Ag3Cd2In13Ni6 in P3m1 by r2SCAN => cell volume per atom 19.6 Å^3/atom
O9Te4 in R-3 by r2SCAN+D4 => shear elastic modulus 29 GPa, tensile modulus 72 GPa
double perovskite Ba2O6SbY by r2SCAN => formation enthalpy -2.95 eV/atom
CsInO2 in R-3m by r2SCAN => mass density 6.84 g/cm³, formation energy ΔE_cp relative to the most competing phases 46 meV per atom, cohesive energy 3.82 eV/atom
BaIrSi in P4/nmm, elements: metals by r2SCAN (remark: another defect is cheaper) => minimum site-exchange energy of two unlike atoms 4.46 eV
Li2Si4O9 in P-1 by r2SCAN => shear elastic modulus 38 GPa, tensile modulus 93 GPa
CaMgO2 in Pmmn, interstitial Cu by the study of a defect (r2SCAN, against HSE06's band edges) => E_form (mid-gap Fermi level, growth conditions favoring the defect) 4.09 eV, interstitial incorporation energy of copper from its elemental phase, with the Fermi level at the centre of the band gap 4.09 eV
Al2CaO6Si in P-1 by r2SCAN => net magnetization 0.00 Bohr magnetons per atom
O4Pt2Th in I41/a by r2SCAN => mass density 12.50 g/cm³, formation energy ΔE_cp relative to the most competing phases 122 meV per atom, cohesive energy 6.06 eV/atom
Nb2O11W2 in C2/m by r2SCAN+rVV10 => shear elastic modulus 56 GPa, tensile modulus 140 GPa
OZr2 in I41/amd by r2SCAN => mass density 6.89 g/cm³, formation energy ΔE_cp relative to the most competing phases 80 meV per atom, cohesive energy 6.65 eV/atom, density of states at the Fermi level 0.33 per eV per atom
(112)-oriented ClK2NbO3 surface in I4mm by r2SCAN => surface energy σ 0.56 J/m^2
MnGa15As15Te in R3m by r2SCAN => largest site-resolved magnetic moment 4.11 μB, magnetization 0.00 T, min(E_non-FM) − E_FM -2 meV per magnetic atom
Cs4Li3MgSbTe3 in C2/m by HSE06+D3 => cell volume per atom 32.6 Å^3/atom
(001)-oriented Ta5Zn surface in P4/mmm by r2SCAN (remark: on the Ta side of (001), with the saddle 0.55 eV below the gas) => r2SCAN H2O(g) dissociative chemisorption barrier 0.00 eV
AgNb3 in Pm-3n by r2SCAN => cell volume per atom 17.8 Å^3/atom
Sc5ZrN4 in C2/m by r2SCAN => formation enthalpy -1.71 eV/atom
Ba8F23Li6Mg2N in Imm2 by r2SCAN => mass density 5.17 g/cm³, formation energy ΔE_cp relative to the most competing phases 45 meV per atom, cohesive energy 4.99 eV/atom
(010)-oriented Mg3N4W surface in Pmn21 by r2SCAN+rVV10 => depth of the valence band maximum below the vacuum level in semilocal DFT 5.17 eV, semilocal EA 1.05 eV
Ba4OZn2 in P4/mmm by r2SCAN => mass density 5.19 g/cm³, formation energy ΔE_cp relative to the most competing phases 80 meV per atom, cohesive energy 2.82 eV/atom, density of states at the Fermi level 0.56 per eV per atom
(100)-oriented BCNdSe surface in Cmce by r2SCAN+rVV10 (remark: 4f levels left out) => ionization potential 6.24 eV
(112)-oriented CuGaNi2 surface in I4/mmm, slab: large by r2SCAN => ΔE_C* (r2SCAN) 2.48 eV, energy of adsorption of CH3 (r²SCAN meta-GGA) 0.34 eV, r²SCAN adsorption energy difference ΔE_C − ΔE_CH3 2.14 eV
Na2Cu(SO4)2 in P-1 by r2SCAN+U+rVV10 => cell volume per atom 12.7 Å^3/atom
BCdMg in P-3m1 by r2SCAN => bulk modulus K 82 GPa